Computed values

r²SCAN predicts that Pd4Cu3Sn (space group P4/mmm) has a mean Bader basin volume (Pd) of 16.2 Å³, a mean Bader basin volume (Cu) of 11.4 Å³ and a mean Bader basin volume (Sn) of 14.8 Å³.

r²SCAN predicts that Fe₂Ir₅Ru₂ (space group C2/m) has a mean Bader basin volume (Fe) of 9.6 Å³, a mean Bader basin volume (Ru) of 13.2 Å³ and a mean Bader basin volume (Ir) of 15.4 Å³.

r2SCAN+rVV10 predicts that Br₅Cd₂Cl₂Cs₃ (space group I4/mmm) has a mean Bader basin volume (Cs) of 39.1 Å³, a mean Bader basin volume (Cd) of 16.3 Å³, a mean Bader basin volume (Br) of 35.5 Å³ and a mean Bader basin volume (Cl) of 38.0 Å³.

r²SCAN gives BLa₂MnPt₆ (space group R-3m) a mean Bader basin volume (La) of 20.4 Å³, a mean Bader basin volume (Mn) of 11.8 Å³, a mean Bader basin volume (Pt) of 21.4 Å³ and a mean Bader basin volume (B) of 5.4 Å³.

r²SCAN gives AgSnO(PO4) (space group C2/c) a mean Bader basin volume (Ag) of 18.4 Å³, a mean Bader basin volume (Sn) of 9.8 Å³, a mean Bader basin volume (P) of 2.8 Å³ and a mean Bader basin volume (O) of 13.7 Å³.

r2SCAN+rVV10 predicts that H₃INNa (space group P2₁/m) has a mean Bader basin volume (Na) of 10.3 Å³, a mean Bader basin volume (N) of 19.7 Å³, a mean Bader basin volume (H) of 4.6 Å³ and a mean Bader basin volume (I) of 57.3 Å³.

r²SCAN predicts that BaBi₂Ga₂O₇ (space group C2) has a mean Bader basin volume (Ba) of 26.2 Å³, a mean Bader basin volume (Bi) of 24.0 Å³, a mean Bader basin volume (Ga) of 9.2 Å³ and a mean Bader basin volume (O) of 17.4 Å³.

r²SCAN gives O₁₂SnV₄ (space group C2) a mean Bader basin volume (Sn) of 9.8 Å³, a mean Bader basin volume (V) of 7.5 Å³ and a mean Bader basin volume (O) of 17.1 Å³.

r²SCAN predicts that Al₄La₁₇N₃₃Si₉ (space group F-43m) has a mean Bader basin volume (La) of 19.4 Å³, a mean Bader basin volume (Al) of 3.8 Å³, a mean Bader basin volume (Si) of 3.3 Å³ and a mean Bader basin volume (N) of 16.3 Å³.

r²SCAN gives Zn2Te3O7(TeO3) (space group Pnma) a mean Bader basin volume (Zn) of 8.9 Å³, a mean Bader basin volume (Te) of 18.4 Å³ and a mean Bader basin volume (O) of 14.4 Å³.

r2SCAN+rVV10 gives cesium tetrachloroaluminate (CsAlCl₄) (space group Pnma) a mean Bader basin volume (Cs) of 38.4 Å³, a mean Bader basin volume (Al) of 4.5 Å³ and a mean Bader basin volume (Cl) of 35.7 Å³.

r²SCAN gives Ta2Ni2Ga (space group Cmmm) a mean Bader basin volume (Ta) of 14.7 Å³, a mean Bader basin volume (Ni) of 12.9 Å³ and a mean Bader basin volume (Ga) of 15.2 Å³.